First-principles data

formula & symmetry & case & functional & remark & E$_f$ [eV] \\
\hline
trigonal Pd$_2$SnSe$_3$ & P$\bar{3}$ & point defect $\mathrm{He_{i}}^{×}$, 36-atom supercell, elemental reference states & GAM & doubtful: it includes the strain energy of another functional's geometry & 1.0 \\
rhombohedral Mg$_5$Ta$_3$N$_8$ & R$\bar{3}$m & point defect $\mathrm{V_{Ta}}^{×}$, 32-atom supercell, elemental reference states & r²SCAN & - & 9.1 \\
Hf6PtSn & Pm-3 & neutral Hf-on-Pt antisite, 32-atom cell, from the pure elements & HSE & doubtful: it includes the strain energy of another functional's geometry & 4.0 \\
rhombohedral ordered In$_{0.5}$Ga$_{0.5}$N & R3m & point defect $\mathrm{V_{N}}^{×}$ (next to 3 Ga and 1 In), 28-atom supercell, elemental reference states & PET-OMAD-S+D3(BJ) (machine-learned potential) & - & 2.2 \\